{"compound": "InGaZnO4 (amorphous, low density, 5.53 g/cm³)", "system": "Zn atom (bonded to 4 O; 2.62 Å from the defect) at interstitial H (charge -1; as a hydroxyl; nearest metals In at 2.5 Å, Ga at 2.5 Å, Ga at 2.6 Å, Zn at 2.6 Å and In at 3.1 Å)", "method": "r2SCAN meta-GGA", "remark": "such values missed their lab check; a learned potential made the glass; metals trap two of the electrons, and in HSE06 such forms are almost never as stable as charge +1; includes a lasting rearrangement of the glass", "⁶⁷Zn quadrupole coupling C_Q (eQV_zz/h) [MHz]": 24.4, "η_Q": 0.73}